Compound; Symmetry; Theory; Magnetic moment per atom [Bohr magnetons per atom]
KYSnS4; P2_1/c; HSEsol; 0.0
KHg2; Imma; GGA-PBEsol; 0.0